DFT results

At the PBEsol + Boltzmann transport with electron-phonon scattering level, platinum cobaltate (CoPtO₂) (No. 166) (remark: the same calculation in r2SCAN missed its lab check; may not be converged) shows a phonon-limited resistivity at 295 K (along a) of 2.55 μΩ cm, a phonon-limited resistivity at 295 K (along c) of 2120 μΩ cm, a phonon-limited resistivity at 295 K (from the conductivity's mean over directions) of 3.82 μΩ cm and an electron mean free path at 295 K, as ρλ over the phonon-limited resistivity of 45.6 nm.
According to LC-ωPBE-D3(BJ)/SMD//B3LYP-D4, Ga(OH)₂(H₂O)–NHGa(OH)₂(H₂O) + H2O (aqueous Ga–N cleavage assisted by NH₃, GaN cluster model) (3 further explicit waters, etchant at 1 mol/L, hydrolysis) (remark: this method missed its lab check; the metal has fewer neighbors than in many solids, so may react far more easily than its film; the metal may hold too few waters; ωB97M-V's barriers on metals are below measured ones; forms with a further bridge, which can be much lower, were left out) has a Gibbs energy barrier at 25 °C (largest rise from the reactants or any minimum reached first) of 70.2 kJ/mol and a log10 of the Eyring rate per bond in s⁻¹ (25 °C, 1 mol/L of etchant) of 0.5.
At the r2SCAN+rVV10 level, titanium-doped ZrO₂ in the polar Pca2_1 phase, Ti on 6.25% of cation sites ((001) film at +2% biaxial strain, one quasi-random Zr30Ti2O64 cell, lowest unconstrained path found for polarization reversal in 32 formula units) shows a volume per cation site (at the transition state) of 34.76 Å³ and a computed band gap (at the transition state) of 3.5 eV.
At the ωB97M(2)//PBE0-D3(BJ) level, the gas-phase reaction Hf(N(CH3)2)3Cp → HfH(N(CH3)2)2Cp + CH3NCH2 (remark: the same calculation in ωB97M-V missed its lab check on main-group barriers) shows an activation enthalpy at 298 K (one step) of 186.7 kJ/mol.
At the r2SCAN+rVV10 level, the reaction O-H* + Ti(OiPr)4 → O-Ti(OiPr)3* + iPrOH (first ligand exchange) on α-Al₂O₃(0001), hydroxylated, 15.3 bridging OH groups/nm² (1.37 nm² cell) (remark: this method missed its lab check on barriers) shows an activation barrier (from the adsorbed state) of 0.89 eV, a transition-state energy (relative to the separated reactants) of -0.76 eV, a reverse barrier (from the adsorbed products) of 1.02 eV and an overall barrier (largest rise from any state to a later one, desorption included) of 0.90 eV.
At the transition-state theory with Eckart tunneling on ωB97M-V//ωB97X-D3(BJ) level, the gas-phase ligand exchange CrO2Cl2 + Zn(C2H5)2 → CrO2(C2H5)Cl + Zn(C2H5)Cl (remark: not checked against measurements) shows a log10 of the reaction probability per collision (100 °C, high-pressure limit) of -10.4, a log10 of the reaction probability per collision (200 °C, high-pressure limit) of -9.6, a log10 of the reaction probability per collision (300 °C, high-pressure limit) of -9.0 and a log10 of the reaction probability per collision (400 °C, high-pressure limit) of -8.6.
According to rev-vdW-DF2, the reaction Ta((CH3)3CN)(N(CH3)2)(NH3)* → Ta((CH3)3CN)(HN(CH3)2)(NH2)* on N-terminated ε-TaN(10-11) has a N-H distance in the transition state (breaking bond) of 1.33 Å, a N-H distance in the transition state (forming bond) of 1.29 Å, a magnitude of the transition state's imaginary frequency (rigid slab) of 1322 cm-1, a net Bader charge on the adsorbate in the transition state of 0.33 e and a zero-point correction to the forward barrier of -0.16 eV.
At the ωB97M-V//ωB97X-D3(BJ) level, gaseous CH3CH2PO2OH (remark: not checked against measurements) shows an adiabatic electron affinity of 3.99 eV.
At the RPBE//rev-vdW-DF2 level, the reaction SiCH3* → CH3* + Si* on Si-terminated MnP-type RhSi(011) (axes b < a < c) shows an activation barrier from the adsorbed reactant of 1.13 eV.
According to RPBE//rev-vdW-DF2, the reaction AlCl4* → AlCl3* + Cl* on Al/Ir-terminated IrAl(110) (remark: an earlier saddle may be higher) has an activation barrier from the adsorbed reactant of 0.48 eV.
At the transition-state theory on rev-vdW-DF2//r2SCAN+rVV10 level, the etch step (*Ge)2(*GeH)Ge(OH) + HCl(g) → (*Ge)2(*GeH)GeCl + H2O(g) (HCl replacing OH) on (100)-oriented germanium (2×1 surface, 1 OH + 1 H on each dimer, all OH on one side of the dimer row) (at the Ge that starts bonded to O at 1.80, Ge at 2.44, Ge at 2.45 and Ge at 2.52 Å, whose 1.80 Å bond breaks, 1.28 nm² cell) (remark: r2SCAN+rVV10 missed its lab check on barriers; a higher saddle may lie on the way; the saddle covers only a later part of the step) shows a log10 of the rate constant of crossing the barrier in s⁻¹ (from the start of the path, 25 °C) of 11.3 and a log10 of the rate constant of crossing the barrier in s⁻¹ (from the start of the path, 250 °C) of 12.0.
According to r2SCAN+rVV10, a (001)-oriented SrTiO₃/CaTiO₃ perovskite superlattice (1 and 1 cation planes in turn, stress-free, space group Pmc21) (remark: not checked against measurements) has a share of O in the valence band edge of 0.96 and a share of Ti in the conduction band edge of 0.94.
According to r2SCAN+rVV10//rev-vdW-DF2, adsorbed cyclo-CH₂CH₂CH₂CHCH on the (10-11) surface of ruthenium (remark: the same calculation in rev-vdW-DF2 missed its lab check on binding energies) has a harmonic free energy of adsorption at 10 Pa (200 °C) of -0.80 eV, a harmonic free energy of adsorption at 10 Pa (300 °C) of -0.53 eV and a harmonic free energy of adsorption at 10 Pa (400 °C) of -0.25 eV.
At the r2SCAN ΔSCF on r2SCAN+rVV10 geometries level, a surface O atom (bonded to Si, and to Sn of the adsorbate; 0.4 Å below the adsorbate-free surface's top heavy atom) beside the adsorbed product of the step O-Sn(NMe2)3* + H2O → O-Sn(NMe2)2(OH)* + HNMe2 (earlier: Sn(NMe2)4 binds at O-H and loses NMe2 as HNMe2) on α-cristobalite SiO2(101) with 4.9 single silanols per nm² (coverage 0.61 per nm²) (remark: its lab check passed, but had no case like this; the product may have lower forms) shows a core-level O 1s binding energy (from the vacuum level of the adsorbate-free surface, calibrated to one measured line) of 536.95 eV, a core-level O 1s binding-energy shift (relative to the substrate's own line) of -1.03 eV, an initial-state part of the O 1s shift (relative to the substrate's own line) of -0.41 eV and a final-state (screening) part of the O 1s shift (relative to the substrate's own line) of -0.62 eV.
According to RPBE//r2SCAN+rVV10, the reaction Mg* + 2 HCl(g) + PMe3(g) → Mg vacancy holding 2 H + MgCl2(PMe3)(g) at a top Mg atom (originally bonded to 5 O) on unpassivated MgO(100) surface (1.41 nm² cell) (remark: not checked against measurements) has an overall reaction energy per atom removed of -0.08 eV.
According to r²SCAN, an In atom (bonded to 5 O; 3.24 Å from the defect) at interstitial H (charge -1; as a hydroxyl; nearest metals Ga at 2.3 Å, In at 2.8 Å, In at 2.9 Å, In at 3.2 Å and In at 3.3 Å) in InGaZnO₄ (amorphous) (remark: such values missed their lab check, which had only other elements; a learned potential made the glass; it may ionize in a larger cell; metals trap two of the electrons, and in HSE06 such forms are almost never as stable as charge +1) has a quadrupole coupling C_Q of ¹¹⁵In of 151 MHz and a field-gradient asymmetry η of 0.85.
At the r2SCAN+rVV10 level, C₂H₄ on Ir(111) bearing a (2×2) quarter layer of O at fcc sites (coverage 0.98 per nm², intact) shows a net Bader charge on the adsorbate of 0.09 e and a work function change on adsorption of -0.55 eV.
At the r²SCAN level, interstitial Ni at the threading mixed (a+c) dislocation in GaN (P63mc) (Burgers vector 1/3⟨11-23⟩, line along [0001], glide plane (1-100), lowest core structure found, one defect per 10.4 Å of line) shows a distance from Ni to its nearest atom (at the core, charge +1) of 1.92 Å, a Löwdin charge of Ni (at the core, charge +1) of 1.03 e, a Hirshfeld moment of Ni (at the core, charge +1) of 0.66 μB, a distance of its best site from the core's centre (charge +1) of 4.2 Å and an excess Voronoi volume of its best site in the clean core (charge +1) of 9.5 %.
At the r2SCAN+rVV10 level, the reaction B-O + NH3 → B-NH2 + H-O of one molecule with one B-O bond in amorphous Si₂₈B₆P₄O₇₅ (BPSG, 3 B : 2 P : 14 Si) (at one 1.35 Å bond picked as typical, with the attacked B bonded to 3 O, and the leaving O to 1 B and 1 Si at an angle of 149° to the bond) (remark: barely checked against measurements; the glass is a bond-switching model; probably about 0.2 eV too low, to judge by coupled cluster on molecules) shows a transition-state energy (relative to the free gas and the empty glass) of 0.97 eV.
According to HSE, a Si dangling bond (backed by three Si) near the interface of HfO2 on Si(001) (0.7 Å into the Si from interface 2, the lower (001) face of Si against HfO2, total charge 0, reaction: Si• + H2O → Si-OH + H) (remark: one path at one site in one model; the molecule starts bonded to another atom; the released atom ends up bonded, not free; an end point may not be fully relaxed; not checked against measurements) has an energy of the initial state relative to the neutral dangling bond alone and H2O in the gas of -0.55 eV.
According to rev-vdW-DF2//r2SCAN+rVV10, the ligand transfer Cl* + Al(CH3)3 → CH3* + AlCl(CH3)2, which hands CH3 to a top Ni atom (originally bonded to 5 Cl) on NiCl₂(10-14) (1.44 nm² cell) (remark: r2SCAN+rVV10 missed its lab check on barriers; a lower path may exist; its electronic state is in doubt; no saddle was found; the product has a lower form) has an activation barrier (from the adsorbed state) of 1.12 eV and an overall barrier (largest rise from any state to a later one, desorption included) of 1.12 eV.
At the CCSD(T)//ωB97X-D3(BJ) level, the gas-phase DI channel e⁻ + CrF₄ → 2e⁻ + CrF₃⁺ + F (remark: not checked against measurements; some of this molecule's thresholds have a large triples correction) shows a thermochemical threshold energy at 0 K of 15.28 eV.
According to HSE06 on r2SCAN geometries, an O atom (bonded to 2 In, 1 Ga and 1 Zn; 2.85 Å from the defect) (the higher in coupling of 2 such) at an O vacancy holding one H (charge -1; as H on metal; the missing O was bonded to 3 In; nearest metals In at 1.8 Å, In at 1.9 Å, In at 2.1 Å, Ga at 3.5 Å and In at 3.7 Å) in amorphous multicomponent oxide with In, Ga and Zn cations in a mole ratio of 3:1:1 (remark: such values missed their lab check; a learned potential made the glass; it may ionize in a larger cell; metals trap two of the electrons, and in HSE06 such forms are almost never as stable as charge +1) has a quadrupole coupling C_Q of ¹⁷O of 4.03 MHz.
At the r2SCAN+rVV10 level, Ru(EtCp)2 adsorbed on TiN(111), with a full layer of O in the places of the next N (coverage 0.68 per nm², intact) (remark: an idealized termination; a bond of the surface opens) shows a shortest bond from adsorbate Ru to surface Ti of 2.77 Å, a largest change in Ru-C bond length on adsorption of 0.046 Å and a largest change in C-C bond length on adsorption of 0.012 Å.
At the DFT-LDA level, wurtzite Al₀.₆₇Sc₀.₃₃N with charge-compensating vacancies on 2.08% of cation sites and 2.08% of N sites (stress-free, one quasi-random Al31Sc16N47 cell) (remark: the same calculation in r2SCAN+rVV10 missed its lab check) shows an optical permittivity perpendicular to c of 5.45 and an optical permittivity along c of 5.82.
According to LAK on r2SCAN geometries, an O atom (bonded to 2 In and 2 Zn; 2.76 Å from the defect) at an O vacancy holding two H (charge 0; as two H on metals; the missing O was bonded to 3 In; nearest metals In at 2.0 Å, In at 2.3 Å, In at 2.8 Å, Zn at 3.5 Å and Zn at 3.6 Å) in amorphous In-Zn oxide (In:Zn = 1:5) (remark: such values missed their lab check; a learned potential made the glass) has a quadrupole coupling C_Q of ¹⁷O of 1.41 MHz.
At the r2SCAN-D4/SMD//B3LYP-D4 level, the breaking of the In-Sb bond in a cluster model of InSb, InCl₂(H₂O)-SbH₂, on reaction with HF in the aqueous phase (3 further explicit waters, etchant at 1 mol/L, a path on which the metal first binds the new group) (remark: this method missed its lab check; the vibrations don't confirm a saddle; includes the metal's uptake of water; the metal may hold too few waters) shows a Gibbs energy of the third transition state relative to the separated reactants (In-Sb breaks, 25 °C) of 52.5 kJ/mol.
According to transition-state theory on r2SCAN+rVV10, the reaction Si-O + HCl → Si-Cl + H-O of one molecule with one Si-O bond in Si₂₇C₁₈O₄₅H₅₄ supercell representing low-k OSG (SiCOH) with 2 terminal methyls per 3 Si (at one 1.62 Å bond picked as typical, with the attacked Si bonded to 4 O, and the leaving O to 2 Si at an angle of 145° to the bond) (remark: not checked against measurements; the glass is a bond-switching model; may be several orders of magnitude too high; rough, as the saddle's unstable mode wasn't resolved; no tunnelling or back reaction) has a log10 of the rate constant in s⁻¹ (once the molecule is beside the bond, 25 °C) of -17.4 and a log10 of the rate per bond in s⁻¹ (in equilibrium with the gas at 1 bar, 25 °C) of -18.1.
According to r2SCAN on r2SCAN+rVV10 geometries, the N_O defect at the head-to-tail 90° (011) domain wall in Pca21 Hf₀.₅Zr₀.₅O₂ (a twin that exchanges b and c, by the operation (a,c,b), cations ordered in planes that alternate along a, charge -1, defect at (0.25, 0.75, 0.75) of the non-polar parent's cell, 3-fold O site, one defect per 75 Å² of wall) (remark: not checked against measurements; the periodic cell distorts the wall's potential step; the wall slides freely from some places; uncorrected for its images' field, which can attract the wall) has a binding energy to the wall (positive if they attract) of 0.103 eV.
According to rev-vdW-DF2, SiHN(CH3)2 adsorbed on Si-terminated C54-TiSi2(111) has a shortest bond from adsorbate Si to surface Si of 2.53 Å, a shortest bond from adsorbate Si to surface Ti of 2.54 Å, a C-N bond length within the adsorbate of 1.46 Å, a N-Si bond length within the adsorbate of 1.72 Å and a Si-H bond length within the adsorbate of 1.50 Å.
At the rev-vdW-DF2 level, a single Ti_Rh defect on a site 0.7 Å under the stepped (211) surface of Rh shows a height of Ti above the clean surface's top atoms of -0.70 Å, a displacement of Ti from the lattice site of 0.05 Å, a distance from Ti to the nearest Rh of 2.56 Å, a Bader charge of Ti of 1.35 e and a largest displacement of a host atom of 0.05 Å.
According to rev-vdW-DF2, benzotriazole adsorbed on bare W(110) (coverage 0.88 per nm², intact) (remark: the same calculation in r2SCAN+rVV10 missed its lab check) has an adsorption energy (negative if bound) of -3.78 eV.